Computed values

hexagonal Ti [P6/mmm] by AM05 => ρ0λ within the basal plane 13.26 10⁻¹⁶ Ω m², ρλ product along [001] 14.60 10⁻¹⁶ Ω m², structural energy difference ΔE relative to the hcp phase -15.63 meV per atom